Compound	System	Method	Remark	Result
ErBi on O-terminated diamond(110)	-	r2SCAN with HSE06 band edges	this method failed its lab check; 4f levels left out	electron barrier 3.12 eV; hole barrier 2.17 eV
TlInS$_{2}$(0001) (P6$_{3}$/mmc)/Lu$_{2}$Si$_{2}$O$_{7}$(110) (C2/m) heterojunction	-	r2SCAN+rVV10 with HSE06 band edges	-	valence offset (film less substrate) 3.69 eV; conduction offset (film less substrate) -2.25 eV
PdTe$_{2}$/α-In$_{2}$Se$_{3}$ monolayer (tetrahedral In down) contact	-	r2SCAN+rVV10	-	unrelaxed work of separation 0.292 J/m²; spacing 3.102 Å; work function of the contact 4.783 eV; change of vacuum level on adding the sheet 1.219 eV
GaSb/In$_{0.4375}$Al$_{0.5625}$P$_{0.1875}$Sb$_{0.8125}$ heterojunction, coherently strained to (110)-oriented GaSb	-	HSE06 + spin-orbit coupling	-	electron barrier from the first layer into the second 0.316 eV; hole barrier from the first layer into the second 0.258 eV; theoretical first layer's gap 0.593 eV; theoretical second layer's gap 1.167 eV
Sr on an Al$_{2}$O$_{3}$ substrate	-	DFT (r2SCAN)	a learned potential made the glass	work function of the parted electrode 2.545 eV
Gd$_{2}$O$_{3}$(110) (Ia-3)/K$_{3}$AuO(110) (Pm-3m) stack	-	r2SCAN+rVV10	-	work of separation 1.11 J/m²; shortest distance across 2.22 Å; interface dipole 2.37 eV
P-3m1 La2O3(0001) on Fm-3m Rh(111)	-	r2SCAN+rVV10	an idealized interface; this method failed its lab check	inverse interface capacitance with relaxed ions -0.1 m²/F; added equivalent oxide thickness with relaxed ions 0.0 Å
ZnTe(110) covered by Cu	-	DFT (r2SCAN)	-	interface energy 1.07 J/m²
c-BN(110) covered by Ni	-	r2SCAN with HSE06 band edges	this method failed its lab check	electron barrier 3.06 eV; hole barrier 2.72 eV
CuAl$_{2}$(110) (I4/mcm)/RuSe$_{2}$(100) (Pa-3) stack	-	r2SCAN+rVV10	-	shortest distance across 2.39 Å; interface dipole -0.04 eV
BaSe$_{3}$(100) (P-42$_{1}$m)/SrCl$_{2}$(111) (Fm-3m) stack	-	r2SCAN+rVV10	-	work of separation 0.42 J/m²; shortest distance across 3.02 Å; interface dipole 0.23 eV
MgTiO$_{3}$(01-12) (R-3)/Rb$_{3}$AuO(110) (Pm-3m) stack	-	r2SCAN+rVV10	-	work of separation 1.04 J/m²; shortest distance across 1.74 Å; interface dipole 2.58 eV
monolayer TiS3 on Rh(111)	-	r2SCAN+rVV10 with HSE06 band edges	the sheet didn't stay whole; this method failed a lab check: a barrier's change between two contacts, against spectra	electron barrier 0.202 eV; hole barrier 0.913 eV
LaRh$_{2}$(100) (Fd-3m) on a ZnO(11-20) (P6$_{3}$mc) substrate	-	r2SCAN+rVV10 with HSE06 band edges	this method failed a lab check: a barrier's change between two metals on one substrate	electron barrier -0.11 eV; hole barrier 2.63 eV
MoB$_{2}$(10-14) (R-3m)/Os(10-10) (P6$_{3}$/mmc) stack	-	r2SCAN+rVV10	-	work of separation 4.80 J/m²; shortest distance across 2.18 Å; contact potential -0.38 eV
NbPt on a HfO$_{2}$ substrate	-	DFT (r2SCAN)	a learned potential made the glass	work function of the parted electrode 4.023 eV; unrelaxed work of separation 2.812 J/m²
interfacial germanium impurity on silicon lattice sites, CoSi$_{2}$(001) on Si(001), with half a monolayer of cobalt	at a coverage of 1.69 × 10¹⁴ atoms cm⁻²	hybrid DFT (HSE06)	an idealized interface; the same calculation in r2SCAN failed its lab check	electron barrier 0.80 eV; hole barrier 0.36 eV
Zn(0001)/Sc$_{2}$O$_{3}$(110) interface	-	r2SCAN+rVV10	-	spacing 2.28 Å
crystalline Ir on amorphous ZrO2 with 4.5 O/nm² between them	-	DFT (r2SCAN)	a learned potential made the glass; this method failed its lab check	effective work function 5.472 eV
NiSb$_{2}$(010) (Pnnm)/PtSi(011) (Pnma) stack	-	r2SCAN+rVV10	-	work of separation 1.47 J/m²; shortest distance across 2.22 Å; contact potential -0.23 eV
CuInSe$_{2}$(110) (I-42d)/ZnSnAs$_{2}$(110) (I-42d) stack	-	r2SCAN+rVV10	-	work of separation 1.32 J/m²; shortest distance across 2.35 Å; interface dipole 0.07 eV
ZnO(000-1) covered by Au$_{2}$Pb	-	r2SCAN with HSE06 band edges	this method failed its lab check	electron barrier 1.20 eV; hole barrier 1.30 eV
BeTe(110) covered by Mo	-	r2SCAN with HSE06 band edges	this method failed a lab check: a barrier's change between two contacts on one III–V crystal; this method failed a lab check: a barrier's change between two nitrides or other such compounds on Si or Ge	electron barrier 1.45 eV; hole barrier 0.96 eV
Ta$_{2}$C(0001) (P-3m1)/ZnO(10-10) (P6$_{3}$mc) stack	-	r2SCAN+rVV10	-	shortest distance across 2.02 Å; interface dipole 0.56 eV